Simulation summary

Compound  Space group  Case  Theory  Calculated widest DOS gap near the Fermi level E$_{F}$ [eV]  measured
diarsenic tritelluride  C2/m  neutral arsenic-on-tellurium antisite defect (As$_{Te}$) (site 3 of 3), 30 atoms per supercell  optB88-vdW  0.293  undoped As2Te3 (monoclinic, C2/m): band gap = 1.0 eV (0 K)